Calculated properties

crystal; symmetry; system; method; remark; result
T-phase (P42/nmc) Hf₀.₅Zr₀.₅O₂ (101) film with 3 layers of metal ions and vacuum on both sides; -; orientation referred to a 3.6 × 3.6 × 5.2 Å cell, alternate Hf and Zr planes, in-plane dimensions relaxed with areas kept as cut, clean slab; r2SCAN+rVV10; not checked against measurements; "spacing between cation layers 1 and 2 (counted from the face with the higher vacuum level) 3.196 Å; spacing between cation layers 2 and 3 (counted from the face with the higher vacuum level) 3.202 Å"
gaseous SiF2BrI; -; name: bromodifluoroiodosilane; binary-encounter-Bethe (BEB) theory on G0W0 levels//ωB97X-D3(BJ); not checked against measurements; "electron-impact ionization rate coefficient (Maxwellian electrons, kT = 2 eV) 3.1e-16 m³/s; electron-impact ionization rate coefficient (Maxwellian electrons, kT = 3 eV) 2.7e-15 m³/s; electron-impact ionization rate coefficient (Maxwellian electrons, kT = 5 eV) 1.8e-14 m³/s; electron-impact ionization rate coefficient (Maxwellian electrons, kT = 10 eV) 9.5e-14 m³/s"
monoclinic HfO2; P21/c; Sn on Hf's site next to interstitial H, net spin 1 μB at charge -2 and 0 μB at charge -3; r2SCAN; "one charge is never the lowest (negative U); the pair isn't bound at some charges; the host also self-traps holes; such values missed their lab check"; emission width at 0 K (hole capture at charge -3) 0.48 eV
the aqueous cleavage of the Sn-O bond of SnF3-OSn(OH)3 (a cluster model of SnO2) by acid hydrolysis with H3O⁺; -; 3 further explicit waters, etchant at 1 mol/L, hydrolysis; ωB97M-V/SMD//B3LYP-D4; "this method missed its lab check; includes the metal's uptake of water; the metal may hold too few waters; forms with a further bridge, which can be much lower, were left out"; "Gibbs energy of the reactant complex relative to the separated reactants (25 °C) -154.0 kJ/mol; Gibbs energy of the transition state relative to the separated reactants (Sn-O breaks and H transfer, 25 °C) -88.6 kJ/mol; Gibbs energy of the product complex relative to the separated reactants (25 °C) -121.1 kJ/mol"
β-Si₃N₄(0001) covered with NH₂ (6.0 nm⁻²) and NH (6.0 nm⁻²); -; band of the rock of NH2 bonded to Si (one mode per cell) at the reacting site after the step N-H* + N-HfCl3* → (N)2HfCl2* + HCl (earlier: HfCl4 binds at N-H and loses Cl as HCl), cell covering 1.5 square nanometres; rev-vdW-DF2; "such values missed their lab check in r2SCAN+rVV10; the product may have lower forms"; harmonic wavenumber 822 cm-1
amorphous gallium zinc oxide with an atomic Ga:Zn ratio of 1:1; -; "O atom (bonded to 2 Ga and 1 Zn; 3.35 Å from the defect) at interstitial H (charge +1; as a hydroxyl; nearest metals Ga at 2.4 Å, Zn at 2.7 Å, Ga at 2.8 Å, Zn at 2.8 Å and Ga at 3.4 Å)"; r2SCAN; "such values missed their lab check; a learned potential made the glass; the sign means little, as η is near 1"; "quadrupole coupling C_Q of ¹⁷O -4.38 MHz; field-gradient asymmetry η 0.94"
bare InN(0001)-2×2 surface with In adatoms; -; "reaction Si2H6(g) → SiH3* + SiH3* (dissociative adsorption; SiH3 goes to the In adatom and SiH3 to the In rest atom) at an adatom and the nearest rest atom (bare In and bare In), cell cross-section 1.30 nm² parallel to the surface"; rev-vdW-DF2//r2SCAN+rVV10; "r2SCAN+rVV10 missed its lab check on barriers; a lower path may exist; its electronic state is in doubt; the surface has already gained unpaired spins"; "activation barrier (from the adsorbed state) 0.99 eV; overall barrier (largest rise from any state to a later one) 0.99 eV"
I atom transfer from adsorbed SiI₃CH₃ to the Si-terminated Mo₅Si₃(110) surface, leaving SiI₂CH₃*; -; -; harmonic transition-state theory on RPBE//rev-vdW-DF2; DFT didn't follow the whole path; "log10 of the backward rate constant in s⁻¹ (300 °C, per site at unit coverages) -0.9; log10 of the reaction probability per collision from the gas (300 °C) -10.7"
O_i in a-InGaZnO₄; -; at a site where it rests at charge 0 as a peroxide ion, with O bonded to Ga at 1.87 Å, Zn at 2.24 Å, and O bonded to Zn at 2.02 Å, Zn at 2.17 Å, In at 2.31 Å, Fermi level at the conduction band minimum, against ½O2; HISS; "a learned potential made the glass; not checked against measurements, and a related check on crystals missed; one site in one model; includes a lasting rearrangement of the glass"; formation energy (charge 0) 0.93 eV
hydroxylated β-Ga2O3(010), with 5.8 terminal OH and 5.8 bridging OH per nm²; -; "Mg atom (in C5H5Mg; bonded to 5 C, and to 3 O of the surface) of the adsorbed product of the step O-H* + MgCp2 → O-Mg(C5H5)* + CpH, coverage 0.73 per nm²"; r2SCAN+rVV10; the product may have lower forms; "shortest bond length Mg-C 2.37 Å; longest bond length Mg-C 2.46 Å; shortest bond length Mg-O (to the surface) 1.98 Å; longest bond length Mg-O (to the surface) 2.10 Å; height above the adsorbate-free surface's top heavy atom 0.1 Å"
tantalum aluminum carbide Ta₂AlC; P6₃/mmc, No. 194; In incorporated on the Ta sublattice; RPBE on r2SCAN geometries; not checked against measurements; solution energy (against bulk In and bulk Ta) 3.57 eV
amorphous In-Ga oxide (In:Ga = 3:1); -; "Ga atom (neighbours O at 1.84, 1.89, 1.96 and 2.04 Å; H at 1.69 Å; nearest metal In at 3.15 Å; 1.69 Å from the defect) at interstitial H (charge -1; as H on metal; nearest metals Ga at 1.7 Å, In at 2.0 Å, Ga at 2.6 Å, In at 3.6 Å and Ga at 3.7 Å)"; LAK on r2SCAN geometries; "such values missed their lab check; a learned potential made the glass; usually not the lowest form at this charge"; "quadrupole coupling C_Q of ⁷¹Ga 10.7 MHz; field-gradient asymmetry η 0.51"